LDA run on cation-deficient wurtzite Al0.75Sc0.25N with 2.08% of cation sites vacant to compensate Zr on 6.25% of cation sites, (0001) film, biaxial strain ε = 0%, one quasi-random cation arrangement in an Al32Sc12Zr3N48 cell (remark: the same calculation in r2SCAN+rVV10 missed its lab check) finished: high-frequency dielectric constant perpendicular to the c axis = 5.44, ε∞,∥ = 5.81
LDA run on w-AlN, no applied stress or strain (remark: the same calculation in r2SCAN+rVV10 missed its lab check) finished: high-frequency dielectric constant perpendicular to the c axis = 4.44, ε∞,∥ = 4.67
PBEsol run on wurtzite-structure AlN with 2.08% of its cation sites occupied by B, cell and ions relaxed to zero stress, single Al47BN48 SQS cell (remark: the same calculation in r2SCAN+rVV10 missed its lab check) finished: high-frequency dielectric constant perpendicular to the c axis = 4.56, ε∞,∥ = 4.79
HSE06 run on wurtzite GaN with Ca on 4.17% of the cation sites and Ta on 2.08% of the cation sites, stress-free, one quasi-random Ga45Ca2TaN48 cell (remark: the same calculation in r2SCAN+rVV10 missed its lab check) finished: high-frequency dielectric constant perpendicular to the c axis = 5.17, ε∞,∥ = 5.32